Computed values

## bixbyite In2O3 (Ia-3), Mg on In's site next to a vacancy of O, charge +2, spin 1/2, on the In site with 6 O at a mean 2.19 Å, about C1 symmetry, nucleus: In with 6 O at 2.11 to 2.27 Å, 2.27 Å from the atom with the most spin
HSE06 results
remark: the isotropic part lacks core polarization
smallest-magnitude principal component of the indium-115 hyperfine interaction: -59.2 MHz
intermediate-magnitude principal value of the ¹¹⁵In hyperfine tensor: -60.3 MHz
¹¹⁵In hyperfine A-tensor eigenvalue with the largest absolute value: -65.3 MHz